[PBEsol with the coupling to phonons] hexagonal TiBe5 (P6/mmm): electronic specific heat coefficient γ = 7.93 mJ/(mol K²)
[r2SCAN] monoclinic CsGaS3 (Cc): theoretical density = 3.26 g/cm³, ΔE vs. competing phases = 10 meV atom⁻¹, cohesive energy Ec = 3.48 eV atom⁻¹
[r2SCAN] tetragonal Ba3Hg2 (P4/mbm): computed Eg = 0.00 eV
[r2SCAN+rVV10] vacancy-ordered double perovskite Rb2PtBr6 (Fm-3m): ΔHf = -1.19 eV atom⁻¹
[time-dependent LDA] triclinic RaBe2Cl6 (P1): energy of the dominant peak in the electron energy-loss spectrum from time-dependent DFT = 22.9 eV
[r2SCAN+U] tetragonal K2NiF4 (I4/mmm): theoretical density = 3.37 g/cm³, ΔE vs. competing phases = -7 meV atom⁻¹
[r2SCAN] trirutile-type Al2TeO6: computed Eg = 3.06 eV
[r2SCAN] trigonal TiNb2 (P-3m1): intrinsic resistivity at 300 K = 54.8 μΩ·cm